Simulation summary

| formula | system | theory | remark | lattice strain along c if the cell were freed [%] | lattice strain perpendicular to c if the cell were freed [%] | linear lattice strain per dopant density [Å³] | computed change in the band gap from the dopants' lattice strain alone [eV] |
|---|---|---|---|---|---|---|---|
| 4H-SiC (P63mc) with O on 6.25% of the C sites (3.0×10²¹ cm⁻³) | periodic array of neutral dopants, site beside 4 Si (hexagonal), at the undoped r2SCAN lattice, site symmetry m | r2SCAN | not checked against measurements; the structure may be peculiar to so small a cell; another form is close in energy, and other methods may prefer it | 0.235 | 0.458 | 1.27 | 0.012 |